Simulation summary

Q: What does r2SCAN shifted to the HSE06 gap give for SrF₄ in C2/m?
A: The RI at 589 nm (vibration direction 57° from a) is 1.41, the refractive index along the b axis at 589 nm is 1.44 and the n (λ = 589 nm, E at 30° to c) is 2.77.

Task: estimate the r2SCAN+rVV10 shifted to the HSE06 gap result for C20H22AuF6N2O6Sb in P-1.
Answer: n (λ = 589 nm, E at 48° to c) 1.51, index of refraction at 589 nm along a principal axis tilted 35° from b 1.74 and RI at 589 nm (vibration direction 34° from a) 2.07

Q: What does r2SCAN shifted to the HSE06 gap+SOC give for Al₂CaBa₂Sb₄ in C2/m?
A: The index of refraction at 589 nm for light polarized perpendicular to the ab-plane is 3.58, the refractive index along the b axis at 589 nm is 3.83 and the real part of the refractive index for E ∥ a at 589 nm is 3.98.

Task: estimate the r2SCAN+rVV10 shifted to the HSE06 gap result for CoRb₂Se₂ in Ibam.
Answer: real part of the refractive index for E ∥ a at 589 nm 1.98, refractive index along the b axis at 589 nm 1.99 and refractive index at 589 nm for light polarized along c 2.17